1. ZnInGeN3 [P21]: DFT (r2SCAN) cell volume per atom 12.7 A^3/atom
2. LiCa4B3N6 [Im-3m]: r2SCAN+U ΔSCF, scaled to measurement estimated lowest 4f→5d absorption energy of Ce³⁺ 2.52 eV